| Compound | Space group | System | Functional | Result |
|---|---|---|---|---|
| gallium scandium nitride Ga$_2$Sc$_3$N$_5$ | C2/m, #12 | - | LC-ωPBE | theoretical bandgap energy 6.79 eV |
| CaAu$_2$In$_2$ intermetallic | I4/mmm, #139 | - | LDA (VWN) | theoretical bandgap energy 0.00 eV |
| Ta$_2$NiIrPt$_2$Zn$_2$ | C222, #21 | +1.6% (001) biaxial strain | CHGNet 0.3.0 (machine-learned potential) | volume 15.2 Å3/atom |
| SiGeC$_3$ | Cm, #8 | - | HSE12 | direction-averaged hole mass m$_h$ (harmonic mean) 0.338 m₀; highest Gamma-point phonon wavenumber of the calculated cell 999.0 1/cm |
| Sc2O | P-3m1 | - | hybrid DFT (HSE06) | density of electronic states g(E) within roughly 0.2 eV on either side of the Fermi level 0.636 states/eV per atom; Fermi velocity averaged over the Fermi surface 3.626 10⁵ m/s |
| lithium magnesium gallium oxide LiMgGaO$_3$ | Imm2, #44 | - | DFT (r2SCAN) | electron band mass 0.36 m₀ |
| Cu$_2$Ga$_2$Te$_3$S | C2, #5 | - | hybrid DFT (HSE06) | theoretical bandgap energy 1.44 eV |
| indium gallium aluminum arsenide InGa$_2$AlAs$_4$ | C2/m, #12 | - | DFT (r2SCAN) | lowest Γ-point phonon frequency excluding acoustic modes (imaginary reported as negative) 46.03 1/cm |